{"compound": "Hf₃Zr₂N₄(101) surface", "space_group": "No. 12", "method": "DFT (r2SCAN)", "electron work function [eV]": 2.87}